First-principles data

We ran r²SCAN on AlPuB₄ [Pbam, No. 55] and found that its bare plasma frequency ω_pl is 0.73 eV, its Fermi-surface rms average of v_F is 1.54 ×10⁵ m/s, its ρ·λ is 230 ×10⁻¹⁶ Ω m², its ħω_p,min is 0.37 eV, its max. plasma freq. is 1.11 eV and its ρλ product along the best axis is 113 ×10⁻¹⁶ Ω m².
When Sn₃YSe₆ [P2₁/m, No. 11] is calculated with r2SCAN+rVV10, the bare plasma frequency ω_pl is 1.71 eV, the Fermi-surface rms average of v_F is 3.27 ×10⁵ m/s, the ρ·λ is 57.8 ×10⁻¹⁶ Ω m², the ħω_p,min is 1.05 eV, the max. plasma freq. is 2.16 eV and the ρλ product along the best axis is 34.9 ×10⁻¹⁶ Ω m².
We ran r²SCAN on Sc6Mn2Zn [Immm] and found that its bare plasma frequency ω_pl is 1.40 eV, its Fermi-surface rms average of v_F is 1.32 ×10⁵ m/s, its ρ·λ is 36.7 ×10⁻¹⁶ Ω m², its ħω_p,min is 1.27 eV, its max. plasma freq. is 1.52 eV and its ρλ product along the best axis is 32.0 ×10⁻¹⁶ Ω m².
We ran r²SCAN on Lu3TlN [Pm-3m] and found that its bare plasma frequency ω_pl is 3.35 eV, its Fermi-surface rms average of v_F is 4.93 ×10⁵ m/s and its ρ·λ is 21.6 ×10⁻¹⁶ Ω m².
We ran r²SCAN on IrYCa [F4̄3m, No. 216] and found that its bare plasma frequency ω_pl is 1.06 eV, its Fermi-surface rms average of v_F is 3.78 ×10⁵ m/s and its ρ·λ is 200 ×10⁻¹⁶ Ω m².
We ran r²SCAN on Li2PtSb [F-43m] and found that its bare plasma frequency ω_pl is 6.23 eV, its Fermi-surface rms average of v_F is 8.88 ×10⁵ m/s and its ρ·λ is 11.6 ×10⁻¹⁶ Ω m².
When PtSb₂ (platinum diantimonide) [Pnnm, No. 58] is calculated with r²SCAN, the bare plasma frequency ω_pl is 2.85 eV, the Fermi-surface rms average of v_F is 6.81 ×10⁵ m/s, the ρ·λ is 42.6 ×10⁻¹⁶ Ω m², the ħω_p,min is 2.52 eV, the max. plasma freq. is 3.22 eV and the ρλ product along the best axis is 34.7 ×10⁻¹⁶ Ω m².
We ran r²SCAN on Zr₂Sc₂N₃ [C2/m, No. 12] and found that its bare plasma frequency ω_pl is 3.06 eV, its Fermi-surface rms average of v_F is 3.95 ×10⁵ m/s, its ρ·λ is 21.9 ×10⁻¹⁶ Ω m², its ħω_p,min is 2.84 eV, its max. plasma freq. is 3.27 eV and its ρλ product along the best axis is 19.6 ×10⁻¹⁶ Ω m².
We ran r²SCAN on Ni₁₄MnGe [P4/mmm, No. 123] and found that its bare plasma frequency ω_pl is 4.36 eV, its Fermi-surface rms average of v_F is 2.56 ×10⁵ m/s, its ρ·λ is 10.1 ×10⁻¹⁶ Ω m², its ħω_p,min is 4.32 eV, its max. plasma freq. is 4.37 eV and its ρλ product along the best axis is 9.75 ×10⁻¹⁶ Ω m².
When CaAg9Sn2 [R-3m] is calculated with r²SCAN, the bare plasma frequency ω_pl is 4.55 eV, the Fermi-surface rms average of v_F is 6.66 ×10⁵ m/s, the ρ·λ is 17.4 ×10⁻¹⁶ Ω m², the ħω_p,min is 4.33 eV, the max. plasma freq. is 4.96 eV and the ρλ product along the best axis is 15.0 ×10⁻¹⁶ Ω m².
We ran r²SCAN on Pd₅SbSe [P4/mmm, No. 123] and found that its bare plasma frequency ω_pl is 4.40 eV, its Fermi-surface rms average of v_F is 4.32 ×10⁵ m/s, its ρ·λ is 12.1 ×10⁻¹⁶ Ω m², its ħω_p,min is 4.00 eV, its max. plasma freq. is 4.59 eV and its ρλ product along the best axis is 10.8 ×10⁻¹⁶ Ω m².
We ran r²SCAN on Pt2InGe [Pmmn] and found that its bare plasma frequency ω_pl is 6.45 eV, its Fermi-surface rms average of v_F is 9.37 ×10⁵ m/s, its ρ·λ is 11.5 ×10⁻¹⁶ Ω m², its ħω_p,min is 5.29 eV, its max. plasma freq. is 7.49 eV and its ρλ product along the best axis is 8.23 ×10⁻¹⁶ Ω m².